DFT-PBE run on L12 Ni3Fe (Pm-3m) (remark: doubtful: it includes the strain energy of another functional's geometry) finished: energy of mixing from Fe and Ni in the Fm-3m structure = -130.7 meV/atom